Within HSE06 hybrid DFT, InO [I4/mmm] (temperature: 300) is found to have a HSE06 BTE lattice thermal conductivity κL in the best-conducting direction at 300 K of 23.91 W m⁻¹ K⁻¹, a HSE06-BTE average κ_lat at 300 K with no isotope scattering of 22.71 W m⁻¹ K⁻¹, a relative weight of the four-phonon channel in the scattering of phonons that carry heat, from HSE06-based Boltzmann transport at 300 K of 5.8 %, a MFP below which phonons contribute 50% of κ_lat at 300 K (HSE06, BTE) of 117.8 nm, a phonon thermal conductivity along a at 300 K from the BTE with HSE06 force constants of 23.91 W m⁻¹ K⁻¹ and a phononic thermal conductivity κph parallel to the crystallographic b axis at 300 K from the BTE at the HSE06 level of 23.91 W m⁻¹ K⁻¹.
CaGaGeH (01-12) [P3m1] was studied in r2SCAN+rVV10 (remark: may be polar), where its surface formation energy equals 1.02 J/m2.